{"compound": "Si0.5Ge0.5(100), with OH on each dimer's Si and H on its Ge, on alternate sides of the row", "system": "tetrakis(dimethylamido)hafnium adsorbed, 1.22 nm² cell, gas at 10 Pa", "method": "transition-state theory on HSE06-D3(BJ)//r2SCAN+rVV10", "remark": "not checked against measurements; one random arrangement of the alloy", "log10(θ) at adsorption-desorption equilibrium for the intact molecule, 250 °C, reactions ignored": -9.7}
{"compound": "hydroxylated monoclinic ZrO2(-111), with 4.5 bridging OH per nm², carrying the product of O-H* + MoOF4 → O-MoOF3* + HF", "system": "reaction MoOF3* + H2 → MoHOF2* + HF, 1.33 nm² surface unit cell, gas-phase pressure of 10 Pa", "method": "transition-state theory on optB88-vdW//r2SCAN+rVV10", "remark": "not checked against measurements", "k_B T² d ln k_des/dT for the gaseous product at 250 °C [eV]": 0.35, "log10 of the desorption rate constant of the gaseous product in s⁻¹ at 250 °C": 11.9}
{"compound": "TiN(111) covered by a complete O layer continuing the N sublattice, with H on one third of the O atoms", "system": "reaction Mo(C6H6)2 → Mo(C6H6)* + C6H6, 0.93 nm² surface unit cell, gas-phase pressure of 10 Pa", "method": "transition-state theory on r2SCAN+rVV10", "remark": "not checked against measurements; a structure isn't fully relaxed", "k_B T² d ln k_des/dT for the gaseous product at 250 °C [eV]": 0.35, "log10 of the pre-exponential of the product desorption step in s⁻¹ at 250 °C": 15.8, "log10 of the desorption rate constant of the gaseous product in s⁻¹ at 250 °C": 12.4}
{"compound": "aminated (001) surface of monoclinic HfO2 with bridging NH2 and OH densities of 3.8 and 3.8 nm⁻², respectively", "system": "reaction C4H9S* → C4H8 + S* + H* at a full inhibitor layer of butanethiol (bound by BuSH + NH2* → C4H9S* + NH3; 3.8 per nm²), surface cell area 1.06 nm²", "method": "transition-state theory on rev-vdW-DF2//r2SCAN+rVV10", "remark": "r2SCAN+rVV10 missed its lab check on layers' densities and losses; a higher saddle may lie on the way; other bonds change too; the slab has a lower form; with estimated vibrations", "log10 of the net rate per site in s⁻¹ at 150 °C, ignoring competing reactions": -18.9, "log10 of the net rate per site in s⁻¹ at 250 °C, ignoring competing reactions": -12.7, "log10 of the net rate per site in s⁻¹ at 350 °C, ignoring competing reactions": -8.4, "log10 of the net rate per site in s⁻¹ at 450 °C, ignoring competing reactions": -5.4}
{"compound": "clean (111) surface of copper", "system": "reaction C12H28NSi* + H2 → SiMe2(nOct)(NMe2) + H* at a full inhibitor layer of (dimethylamino)dimethyl(octyl)silane (bound by SiMe2(nOct)(NMe2) → SiC12H28N* + ½ H2; 1.3 per nm²), surface cell area 1.48 nm²", "method": "optB88-vdW//r2SCAN+rVV10", "remark": "r2SCAN+rVV10 missed its lab check on layers' densities and losses; crowded by its periodic images", "TS energy relative to separated reactants [eV]": 0.69, "largest on-path barrier, referenced to a local minimum along the path [eV]": 0.82}
{"compound": "Si(100)-(2×1), with one H on each dimer atom", "system": "reaction Si-H* + MoO2Cl2 → Si-MoO2Cl* + HCl (with one of its O inserted into a bond of the surface), 1.18 nm² cell, gas at 10 Pa", "method": "transition-state theory on rev-vdW-DF2//r2SCAN+rVV10", "remark": "this method missed its lab check on sticking probabilities; a lower, reacted state exists; a spin crossing wasn't calculated; a structure isn't fully relaxed; other bonds change too; the saddle may be that of another motion; with estimated vibrations", "log10 of the net rate per site in s⁻¹ at 150 °C, ignoring competing reactions": -9.0, "log10 of the net rate per site in s⁻¹ at 250 °C, ignoring competing reactions": -7.2, "log10 of the net rate per site in s⁻¹ at 350 °C, ignoring competing reactions": -6.0, "log10 of the net rate per site in s⁻¹ at 450 °C, ignoring competing reactions": -5.1}
{"compound": "amorphous WO3 with 4.1 OH per nm² (a model of tungsten's native oxide)", "system": "reaction O-H* + Mo(PhEt)2 → O-Mo(PhEt)(PhEt·H)* (Mo(PhEt)2 = bis(ethylbenzene)molybdenum), 1.46 nm² cell, gas at 10 Pa", "method": "transition-state theory on optB88-vdW//r2SCAN+rVV10", "remark": "r2SCAN+rVV10 missed its lab check on sticking probabilities; a lower path may exist; a spin crossing wasn't calculated; an electron probably moves on adsorption; one patch of a glass that a learned potential made; the adsorbed molecule is an ion; the path runs on past a lower product; the path was followed in a higher electronic state; the product can fall back, so it assumes a further step that takes 1 s; with estimated vibrations", "log10 of the net rate per site in s⁻¹ at 150 °C, ignoring competing reactions": -7.7, "log10 of the net rate per site in s⁻¹ at 250 °C, ignoring competing reactions": -6.6, "log10 of the net rate per site in s⁻¹ at 350 °C, ignoring competing reactions": -6.2, "log10 of the net rate per site in s⁻¹ at 450 °C, ignoring competing reactions": -7.3}
{"compound": "pristine NiAl(110)", "system": "reaction Ru(dmbd)(CO)3 → C9H9O3Ru* + H* (by C-H scission; Ru(dmbd)(CO)3 = tricarbonyl(2,3-dimethylbutadiene)ruthenium), 0.92 nm² surface unit cell, gas-phase pressure of 10 Pa", "method": "transition-state theory on optB88-vdW//r2SCAN+rVV10", "remark": "r2SCAN+rVV10 missed its lab check on sticking probabilities; assumes that the H is carried off; other bonds change too; the adsorbed molecule has a nearly broken bond; with estimated vibrations", "log10 of the net rate per site in s⁻¹ at 150 °C, ignoring competing reactions": -2.4, "log10 of the net rate per site in s⁻¹ at 250 °C, ignoring competing reactions": -2.6, "log10 of the net rate per site in s⁻¹ at 350 °C, ignoring competing reactions": -2.8, "log10 of the net rate per site in s⁻¹ at 450 °C, ignoring competing reactions": -2.8}
{"compound": "clean (111) surface of platinum", "system": "reaction Ru(tmm)(CO)3 → C7H5O3Ru* + H* (by C-H scission; Ru(tmm)(CO)3 = tricarbonyl(trimethylenemethane)ruthenium) at a full inhibitor layer of 3-hexyne (bound by hexyne → C6H9* + ½ H2; 3.0 per nm²), 1.67 nm² surface unit cell, gas-phase pressure of 10 Pa", "method": "transition-state theory on rev-vdW-DF2//r2SCAN+rVV10", "remark": "not checked against measurements; an unconfirmed saddle; assumes that the H is carried off; with estimated vibrations", "log10 of the net rate per site in s⁻¹ at 150 °C, ignoring competing reactions": -29.5, "log10 of the net rate per site in s⁻¹ at 250 °C, ignoring competing reactions": -24.2, "log10 of the net rate per site in s⁻¹ at 350 °C, ignoring competing reactions": -20.6}
{"compound": "clean (110) surface of tungsten", "system": "reaction Hf(NMe2)4 → C8H23HfN4* + H* (by C-H scission; Hf(NMe2)4 = tetrakis(dimethylamido)hafnium) at a full inhibitor layer of aniline (bound by aniline → C6H6N* + ½ H2; 2.7 per nm²), less one molecule per cell,, 1.48 nm² surface unit cell, gas-phase pressure of 10 Pa", "method": "transition-state theory on rev-vdW-DF2//r2SCAN+rVV10", "remark": "not checked against measurements; assumes that the H is carried off; with estimated vibrations", "log10 of the net rate per site in s⁻¹ at 150 °C, ignoring competing reactions": -3.5, "log10 of the net rate per site in s⁻¹ at 250 °C, ignoring competing reactions": -4.1, "log10 of the net rate per site in s⁻¹ at 350 °C, ignoring competing reactions": -4.5}
{"compound": "a-Ta2O5:OH (4.7 per nm²) with Ru(chd)(CO)2* from the Ru(chd)(CO)3 → Ru(chd)(CO)2* + CO step", "system": "reaction Ru(chd)(CO)2* + H2 → Ru(chd)(CO)(H2)* + CO, surface cell area 1.27 nm²", "method": "r2SCAN+rVV10", "remark": "not checked against measurements; one patch of a glass that a learned potential made; the ligand could probably leave far faster unaided; the precursor's own reaction is doubtful; the slab has a lower form", "activation energy E_a referenced to the adsorbed state [eV]": 1.77, "TS energy relative to separated reactants [eV]": 1.67}
{"compound": "Si(110) capped with one H on every top Si atom, compared with amorphous SiO2 at 4.1 OH per nm²", "system": "initial uptake of Si3H8 with no inhibitor, precursor gas at 10 Pa", "method": "transition-state theory on ωB97M-V//r2SCAN+rVV10 (no better than guessing on published processes)", "remark": "r2SCAN+rVV10 missed its lab check on sticking probabilities; first steps on ideal surfaces, not a film's selectivity; one patch of a glass that a learned potential made; the slab has a lower form; this approach missed its lab check on selectivity", "log10(rate on H-terminated Si(110) / rate on SiO2) at 400 °C": -8.6, "log10(rate on H-terminated Si(110) / rate on SiO2) at 500 °C": -7.4, "log10(rate on H-terminated Si(110) / rate on SiO2) at 600 °C": -6.5}
{"compound": "4H-SiC(0001), with one OH on each top Si atom", "system": "reaction O-H* + Ru(dmbd)(CO)3 → O-Ru(CO)3(dmbd·H)* (Ru(dmbd)(CO)3 = tricarbonyl(2,3-dimethylbutadiene)ruthenium), 0.98 nm² cell", "method": "ωB97M-V//r2SCAN+rVV10", "remark": "r2SCAN+rVV10 missed its lab check on barriers; on the hexagonally stacked one of this polytype's two terraces", "activation energy E_a referenced to the adsorbed state [eV]": 2.12, "TS energy relative to separated reactants [eV]": 1.46}
{"compound": "clean (110) surface of molybdenum", "system": "reaction MoO2Cl2 → MoOCl2* + O* at a full inhibitor layer of CF3C2H4SH (bound by CF3C2H4SH → C3H4SF3* + ½ H2; 5.9 per nm²), less one molecule per cell,, surface cell area 1.54 nm²", "method": "r2SCAN+rVV10", "remark": "the inhibitors move aside, over an unknown barrier; the reference layer relaxed to a lower form", "shorter active Mo-O distance in the transition state [angstrom]": 2.02, "longer reacting Mo-O distance at the transition state [angstrom]": 3.46}
{"compound": "bare amorphous Al2O3 substrate", "system": "reaction [C6H5N]H* + Ru(EtCp)2 → [C6H5N]Ru(EtCp)* + EtCpH (Ru(EtCp)2 = bis(ethylcyclopentadienyl)ruthenium) at a full inhibitor layer of aniline (bound by aniline → C6H6N* + H*; 2.7 per nm²), less one molecule per cell,, 1.11 nm² surface unit cell, gas-phase pressure of 10 Pa", "method": "transition-state theory on HSE06-D3(BJ)//r2SCAN+rVV10", "remark": "not checked against measurements; one patch of a glass that a learned potential made; with estimated vibrations", "decadic logarithm of the reverse reaction rate constant, k in s⁻¹, at 250 °C": 1.2, "k_B T² d ln k_des/dT for the gaseous product at 250 °C [eV]": 0.55, "log10 of the desorption rate constant of the gaseous product in s⁻¹ at 250 °C": 12.7, "decadic logarithm of the reaction probability per incident molecule at 250 °C": -29.6}
{"compound": "bare Co(0001)", "system": "reaction Mo(cht)(CO)3 → C10H7MoO3* + H* (by C-H scission; Mo(cht)(CO)3 = tricarbonyl(cycloheptatriene)molybdenum), 0.84 nm² cell, gas at 10 Pa", "method": "transition-state theory on r2SCAN+rVV10", "remark": "this method missed its lab check on sticking probabilities; a higher saddle may lie on the way; a lower path may exist; assumes that the H is carried off; crowded by its periodic images; other bonds change too; with estimated vibrations", "log10 of the net rate per site in s⁻¹ at 150 °C, ignoring competing reactions": 1.1, "log10 of the net rate per site in s⁻¹ at 250 °C, ignoring competing reactions": 3.3, "log10 of the net rate per site in s⁻¹ at 350 °C, ignoring competing reactions": 4.0, "log10 of the net rate per site in s⁻¹ at 450 °C, ignoring competing reactions": 4.1}